DFT results

- α-GaN, Li–Li defect pair (Li_Ga–Liᵢ), charge +1, spin 1, about Cs symmetry, nucleus: Li with 4 N at 1.96 to 2.15 Å, 1 Li at 2.09 Å and 3 Ga at 2.48 to 2.51 Å, part of the defect, 2.0 Å from the atom with the most spin: DD-PBE0 on HSE06 geometries ⁷Li isotropic hyperfine coupling constant 5.86 MHz, lithium-7 axial hyperfine parameter (A∥ − a_iso)/2 1.98 MHz, ⁷Li quadrupolar coupling constant C_Q 0.23 MHz, spin density integrated over the atom's Voronoi cell 0.038 electrons
- beta-Ga₂O₃, N–Li defect pair (N_O–Liᵢ), charge +1, spin 1/2, on the O site with 3 Ga at a mean 1.87 Å, about C1 symmetry, nucleus: Li with 4 O at 1.74 to 2.22 Å and 2 Ga at 2.30 to 2.36 Å, part of the defect, 4.63 Å from the atom with the most spin: DD-PBE0 on HSE06 geometries ⁷Li isotropic hyperfine coupling constant 0.21 MHz, lithium-7 axial hyperfine parameter (A∥ − a_iso)/2 0.32 MHz, ⁷Li quadrupolar coupling constant C_Q -0.42 MHz, spin density integrated over the atom's Voronoi cell 0.000 electrons